We ran PBEsol+DMFT on aluminum at the germanium position (14-fold site) in MnRu$_{4}$Ge$_{3}$ (space group I4/mmm) (1 in 12) and found that its largest lasting moment of a d shell in the paramagnet is 3.337 μB and its largest instantaneous moment of a d shell is 3.552 μB.
When the (111) surface of Ni3Sb (space group Pm-3m) (4.2 Å film) is calculated with PBEsol+DMFT, the largest lasting moment of a d shell in the paramagnet is 0.189 μB and the largest instantaneous moment of a d shell is 0.997 μB.
When the CoAu$_{2}$AgIn(11-20) surface (space group P3m1) (4.3 Å film) is calculated with PBEsol+DMFT, the largest lasting moment of a d shell in the paramagnet is 1.847 μB, the largest instantaneous moment of a d shell is 1.943 μB and the mass enhancement of the quasiparticles is 2.586.
We ran PBEsol+DMFT on NdFe4Al8 (space group I4/mmm) and found that its largest lasting moment of a d shell in the paramagnet is 0.994 μB and its largest instantaneous moment of a d shell is 1.925 μB.
We ran PBEsol+DMFT on FeIr$_{2}$Ga$_{4}$ (space group C2/m) and found that its largest lasting moment of a d shell in the paramagnet is 1.612 μB, its largest instantaneous moment of a d shell is 2.197 μB and its mass enhancement of the quasiparticles is 2.530.
We ran PBEsol+DMFT on Fe$_{2}$Co$_{3}$Pt (space group P-3m1) and found that its largest lasting moment of a d shell in the paramagnet is 2.548 μB and its largest instantaneous moment of a d shell is 2.778 μB.
We ran PBEsol+DMFT on the Ru$_{2}$Co$_{5}$(0001) surface (space group R-3m) (14.2 Å film) and found that its largest lasting moment of a d shell in the paramagnet is 0.941 μB, its largest instantaneous moment of a d shell is 1.685 μB and its mass enhancement of the quasiparticles is 2.244.
We ran PBEsol+DMFT on CrMoPt$_{2}$Ni$_{12}$ (space group Cmmm) and found that its largest lasting moment of a d shell in the paramagnet is 3.217 μB and its largest instantaneous moment of a d shell is 3.563 μB.
When a neutral rhodium antisite on the nickel site in Mg$_{4}$Rh$_{3}$Ni (space group R-3m) (32-atom cell) is calculated with PBEsol+DMFT, the largest lasting moment of a d shell in the paramagnet is 0.133 μB and the largest instantaneous moment of a d shell is 0.982 μB.
When a neutral chromium antisite on the strontium site in SrCrF$_{4}$ (space group I4/mcm) (24-atom cell) is calculated with PBEsol+DMFT, the largest lasting moment of a d shell in the paramagnet is 3.955 μB and the largest instantaneous moment of a d shell is 3.973 μB.
We ran PBEsol+DMFT on a (100) film of Ta4Co5 (about 12 Å thick ({110} on the underlying cubic axes)) and found that its largest lasting moment of a d shell in the paramagnet is 0.325 μB, its largest instantaneous moment of a d shell is 1.513 μB and its mass enhancement of the quasiparticles is 1.383.
When Co2Ag3Cu3 (space group C2/m) is calculated with PBEsol+DMFT, the largest lasting moment of a d shell in the paramagnet is 1.349 μB, the largest instantaneous moment of a d shell is 1.773 μB and the mass enhancement of the quasiparticles is 4.104.